r2SCAN gives cubic Ta<sub>12</sub>Mn<sub>12</sub>C<sub>5</sub> (F-43m, cubic) (spin-unpolarized) a mass per unit volume of 13.07 g cm⁻³, an E<sub>coh</sub> per atom of 6.10 eV/atom and a N(E<sub>F</sub>) of 1.197 per eV per atom.